First-principles data

- CrAl3 (space group I4/mmm), -1% uniaxial strain along [001]: MACE-MPA-0 (machine-learned potential) (remark: not the ground state) strain energy E_s 0.493 meV atom⁻¹, σ (uniaxial, tension positive) -1.113 GPa
- Ga7AlN4P4 (space group No. 156), shear strain of +3.38% between the [0001] and [11-20] directions: PBEsol strain energy E_s 2.747 meV atom⁻¹, shear stress 1.675 GPa
- Cr3Si-type V3Ge, shear strain of +3.38% between the [001] and [110] directions: PET-OMat-S (machine-learned potential) strain energy E_s 2.600 meV atom⁻¹, shear stress 1.833 GPa
- BaSbO3 (space group No. 12), under uniaxial strain of +2.25% in the [001] direction: PBEsol strain energy E_s 3.712 meV atom⁻¹, σ (uniaxial, tension positive) 3.649 GPa
- CoAg6Al (space group No. 123), biaxially strained by +1.5% in the (001) plane: MACE-MPA-0 (machine-learned potential) strain energy E_s 1.912 meV atom⁻¹, mean in-plane normal stress in the tension-positive convention 1.152 GPa
- Rh3Co13 (space group No. 35), biaxially strained by -2% in the (010) plane: PBEsol (remark: doubtful) strain energy E_s 15.05 meV atom⁻¹
- antiperovskite FeCo3N, under uniaxial strain of -1.2% in the [110] direction: PBEsol strain energy E_s 1.366 meV atom⁻¹, σ (uniaxial, tension positive) -3.630 GPa
- ordered InP0.5As0.5 (space group No. 6), biaxially strained by +0.8% in the (001) plane: GFN1-xTB (tight binding) strain energy E_s 1.025 meV atom⁻¹, mean in-plane normal stress in the tension-positive convention 0.758 GPa
- ZrMnIr (space group No. 74), biaxially strained by +0.75% in the (001) plane: MACE-MPA-0 (machine-learned potential) strain energy E_s 1.485 meV atom⁻¹, mean in-plane normal stress in the tension-positive convention 1.956 GPa
- Mg2Ga2S5 (space group No. 164), (0001) in-plane biaxial strain of +2%, no out-of-plane cell relaxation: PET-OMat-S+D3(BJ) (machine-learned potential) strain energy E_s 7.223 meV atom⁻¹, mean in-plane normal stress in the tension-positive convention 2.801 GPa
- Au2Ag6Bi (space group No. 71), shear strain of +2.25% between the [100] and [001] directions: r2SCAN strain energy E_s 1.095 meV atom⁻¹, shear stress 0.812 GPa
- C6H4ClNO (space group No. 4), (100) in-plane biaxial strain of +2%, no out-of-plane cell relaxation: CHGNet 0.3.0+D3(BJ) (machine-learned potential) (remark: doubtful: it relaxed to a cell whose proportions differ from the given one's by over 8%) strain energy E_s 0.720 meV atom⁻¹, mean in-plane normal stress in the tension-positive convention 0.507 GPa
- Ir4AgCu (space group No. 38), under uniaxial strain of +2.4% in the [010] direction: MACE-MPA-0 (machine-learned potential) strain energy E_s 4.098 meV atom⁻¹, σ (uniaxial, tension positive) 3.505 GPa
- cesium cobalt trichloride (CsCoCl3) (space group No. 194), biaxially strained by +2.25% in the (0001) plane: MACE-MPA-0 (machine-learned potential) strain energy E_s 2.370 meV atom⁻¹, mean in-plane normal stress in the tension-positive convention 0.554 GPa
- CaAs (space group No. 189), ε = +1% along [0001], all other strain components zero: r2SCAN strain energy E_s 0.802 meV atom⁻¹, σ (uniaxial, tension positive) 1.020 GPa
- Fr2ZnCdAs2 (space group No. 187), biaxially strained by +1.5% in the (0001) plane: PBEsol strain energy E_s 4.140 meV atom⁻¹, mean in-plane normal stress in the tension-positive convention 1.324 GPa
- PbMgSn3Se2Te3 (space group No. 38), biaxially strained by -0.5% in the (001) plane: PBEsol (remark: doubtful) strain energy E_s 0.767 meV atom⁻¹
- InAlWO6 (space group No. 163), biaxially strained by +2.4% in the (11-20) plane: MACE-MPA-0+D3(BJ) (machine-learned potential) strain energy E_s 10.69 meV atom⁻¹, mean in-plane normal stress in the tension-positive convention 6.162 GPa
- HfTiZr4Si4 (space group No. 83), biaxially strained by +2% in the (001) plane: PET-OMat-S (machine-learned potential) strain energy E_s 10.02 meV atom⁻¹, mean in-plane normal stress in the tension-positive convention 4.344 GPa
- MgBi2O6 (space group No. 136), under uniaxial strain of +1.5% in the [110] direction: PBEsol strain energy E_s 1.825 meV atom⁻¹, σ (uniaxial, tension positive) 3.446 GPa
- Mg2Hf2Pt4SbAs3 (space group No. 5), biaxially strained by -2.4% in the (001) plane: r2SCAN strain energy E_s 15.10 meV atom⁻¹, mean in-plane normal stress in the tension-positive convention -5.386 GPa
- C9H5N (space group P-1), +1.5% biaxial strain in the (010) plane: r2SCAN+D3(BJ) strain energy E_s 0.642 meV atom⁻¹, mean in-plane normal stress in the tension-positive convention 0.624 GPa
- Hf2MnCo3 (space group No. 166), biaxially strained by -1% in the (0001) plane: PET-OMat-S (machine-learned potential) strain energy E_s 2.536 meV atom⁻¹, mean in-plane normal stress in the tension-positive convention -3.045 GPa
- Ba3Ga2Ge2 (space group No. 71), biaxially strained by +1.2% in the (001) plane: MACE-MPA-0 (machine-learned potential) strain energy E_s 1.830 meV atom⁻¹, mean in-plane normal stress in the tension-positive convention 0.767 GPa